First-principles data

Within DFT (LDA), Ca2Zn2S3Se in P3m1 is found to have a harmonic mean of the directional hole effective masses of 0.435 m_e. tetragonal CdZn4Te5 in I-4m2, #119 (+1% uniaxial strain along [001], other dimensions held) was studied in DFT (LDA), where its harmonic mean of the directional hole effective masses equals 0.169 m_e, its E_strain equals 0.528 meV/atom and its uniaxial stress (tension positive) equals 0.728 GPa. trigonal CaCd2P2 in P-3m1, #164 (at 3 GPa) was studied in PBE+D3, where its harmonic mean of the directional hole effective masses equals 0.197 m_e. Lu2GaAlO6 in R3 was studied in DFT (PBE) (remark: doubtful), where its harmonic mean of the directional hole effective masses equals 2.527 m_e. monoclinic In3Al3PAs5 in Cm, #8 was studied in DFT (PBEsol), where its harmonic mean of the directional hole effective masses equals 0.133 m_e. Within DFT (PBEsol), rhombohedral MgZnSe2 in R3m, #160 is found to have a harmonic mean of the directional hole effective masses of 0.309 m_e, a Hill-averaged shear modulus GH of 19.94 GPa, a Hill Young's modulus EH of 53.41 GPa, a C11 of 87.79 GPa and a C12 of 40.85 GPa. rhombohedral Al4P3As in R3m, #160 (+1.5% shear strain between [0001] and [11-20]) was studied in DFT (PBE), where its harmonic mean of the directional hole effective masses equals 0.339 m_e, its E_strain equals 0.600 meV/atom and its shear stress σs equals 0.598 GPa. monoclinic GaAlP2 in Cm, #8 (+2.4% uniaxial strain along [010]) was studied in PBEsol+D3, where its harmonic mean of the directional hole effective masses equals 0.351 m_e. CuPt-ordered InGaP2 in R3m (+0.5% uniaxial strain along [0001]) was studied in WC, where its harmonic mean of the directional hole effective masses equals 0.153 m_e. An ultrathin sheet of WSSe (+2% uniaxial strain along a shortest lattice vector) was studied in DFT (r2SCAN) (remark: doubtful), where its harmonic mean of the directional hole effective masses equals 2.224 m_e. Within DFT (PBEsol), ZrHfO4 in I-4m2 (on the lattice of ZrTiO4) (remark: doubtful) is found to have a harmonic mean of the directional hole effective masses of 1.011 m_e. rhombohedral LuIn2GaO6 in R3, #146 was studied in DFT (PBEsol) (remark: doubtful), where its harmonic mean of the directional hole effective masses equals 2.345 m_e. An ultrathin sheet of Sb2Te3 (antimony tritelluride) was studied in DFT (LDA) (remark: doubtful), where its harmonic mean of the directional hole effective masses equals 0.867 m_e. Within DFT (LDA), a sheet of W2S3Se (+3% uniaxial strain along a shortest lattice vector, other dimensions held) (remark: doubtful) is found to have a harmonic mean of the directional hole effective masses of 2.911 m_e. An ultrathin sheet of PtSe2 (platinum(IV) selenide) was studied in GLLB-SC, where its harmonic mean of the directional hole effective masses equals 1.531 m_e. rhombohedral GaAl3O6 in R3, #146 (+2.4% biaxial strain in the (0001) plane) was studied in DFT (PBE) (remark: doubtful), where its harmonic mean of the directional hole effective masses equals 0.956 m_e. Within DFT (PBEsol), hexagonal AlNbC2 in P63mc, #186 (on the lattice of GaNbC2) is found to have a harmonic mean of the directional hole effective masses of 0.788 m_e. Within DFT (PBEsol), SnGeSi2O8 in Cmm2 (+1.6% biaxial strain in the (100) plane, other dimensions held) is found to have a harmonic mean of the directional hole effective masses of 1.434 m_e, an E_strain of 9.184 meV/atom and a direction-averaged in-plane stress σip (positive for tension) of 9.974 GPa. tetragonal Pb2ZrTiO6 (lead zirconate titanate 50/50) in P4/mmm, #123 was studied in rSCAN, where its harmonic mean of the directional hole effective masses equals 0.465 m_e. ZrO2 in P42/nmc (+2% uniaxial strain along [110]) was studied in GLLB-SC (remark: doubtful), where its harmonic mean of the directional hole effective masses equals 1.499 m_e. Within DFT (LDA), Ge2SiN4 in Imma (+3.6% shear strain between [001] and [100]) (remark: doubtful) is found to have a harmonic mean of the directional hole effective masses of 0.913 m_e. Within GFN1-xTB (tight binding), trigonal WMo3S3Se5 in P3m1, #156 (+0.8% biaxial strain in the (0001) plane) is found to have a harmonic mean of the directional hole effective masses of 1.159 m_e, an E_strain of 1.316 meV/atom and a direction-averaged in-plane stress σip (positive for tension) of 1.375 GPa. Sc5InN6 in P2/m (+2.4% biaxial strain in the (001) plane) was studied in DFT (PBEsol), where its harmonic mean of the directional hole effective masses equals 0.415 m_e, its E_strain equals 18.15 meV/atom and its direction-averaged in-plane stress σip (positive for tension) equals 10.43 GPa. trigonal Ga8Se7S in P3m1, #156 was studied in TASK, where its harmonic mean of the directional hole effective masses equals 0.369 m_e.